## Ni9In2Sb [P-3m1]
HSEsol results
electronic density of states near the Fermi level (within about 0.4 eV): 0.226 states/eV per atom
spin polarization near the Fermi level: 17.21 %
maximum atom-resolved spin moment: 0.653 μ_B

## Ga2Sb4N3As3 [Pmm2]
optB88-vdW results
electronic density of states near the Fermi level (within about 0.4 eV): 0.275 states/eV per atom

## Hf3ZrIn2 [P-3m1]
DFT (r2SCAN) results
electronic density of states near the Fermi level (within about 0.4 eV): 0.900 states/eV per atom
maximum zone-centre vibrational frequency of the computational cell: 174.8 cm^-1
excess enthalpy over a mechanical mixture of P63/mmc Zr₂In and P63/mmc Hf₂In: 0.855 meV atom⁻¹

## Mn3FeB4 [Pm]
DFT (PBEsol) results
electronic density of states near the Fermi level (within about 0.4 eV): 0.554 states/eV per atom
spin polarization near the Fermi level: -10.05 %
shear modulus (VRH average): 186.4 GPa
modulus of elasticity (Hill average): 461.1 GPa
maximum atom-resolved spin moment: 1.800 μ_B
polycrystalline Poisson's ratio ν (Hill average): 0.236

## LaYNi₂ [No. 6]
HSEsol results
electronic density of states near the Fermi level (within about 0.4 eV): 0.534 states/eV per atom
excess enthalpy over a mechanical mixture of Cmcm LaNi and Cmcm YNi: 5.116 meV atom⁻¹

## CrCoNi₃ [No. 8]
mBEEF results
electronic density of states near the Fermi level (within about 0.4 eV): 0.990 states/eV per atom
spin polarization near the Fermi level: -9.21 %
maximum atom-resolved spin moment: 2.430 μ_B

## In₄P₃Te [No. 221]
DFT (r2SCAN) results
electronic density of states near the Fermi level (within about 0.4 eV): 0.330 states/eV per atom

## BaPdSn3 [Fmm2]
SOGGA11 results
electronic density of states near the Fermi level (within about 0.4 eV): 0.403 states/eV per atom